Simulation summary

Formula & Symmetry & Case & Theory & Remark & Result \\
\hline
Co3IrSi4 & R3 & - & WC & doubtful: it includes the strain energy of another functional's geometry & formation energy from the elements -0.63 eV per atom \\
Mg2SnSiN4 & I-4 & at 8 GPa & PBE0@PBE & - & calculated minimum direct band gap 4.655 eV \\